Task: estimate the DFT (PBEsol) result for Pt4CuAuIn2 (P4/mmm) (1 + 1 superlattice).
Answer: electronic DOS in a window of about ±0.4 eV centered on the Fermi energy 0.275 states/eV per atom

Q: What does DFT (LDA) give for AuF₂ (Immm)?
A: The electronic DOS in a window of about ±0.4 eV centered on the Fermi energy is 0.338 states/eV per atom.

Q: What does DFT (PBEsol) give for Sc₂C (P-3m1)?
A: The electronic DOS in a window of about ±0.4 eV centered on the Fermi energy is 0.826 states/eV per atom.

Task: estimate the DFT (PBEsol) result for Hf₃Nb₃Sn₂ (R32) (1/1 SL).
Answer: electronic DOS in a window of about ±0.4 eV centered on the Fermi energy 1.250 states/eV per atom

Task: estimate the mBEEF result for LaYAg₂ (Fm-3m).
Answer: electronic DOS in a window of about ±0.4 eV centered on the Fermi energy 0.749 states/eV per atom

Task: estimate the SCAN+rVV10 result for Ta₃Ti₃Ge₂ (R32) (1/1 SL).
Answer: electronic DOS in a window of about ±0.4 eV centered on the Fermi energy 1.154 states/eV per atom

Task: estimate the r2SCAN-L result for Mg2CrMoN4 (P-6m2) (1 + 1 superlattice).
Answer: electronic DOS in a window of about ±0.4 eV centered on the Fermi energy 0.100 states/eV per atom

Task: estimate the DFT (LDA) result for Ni3HgGa2 (P4/mmm).
Answer: electronic DOS in a window of about ±0.4 eV centered on the Fermi energy 0.490 states/eV per atom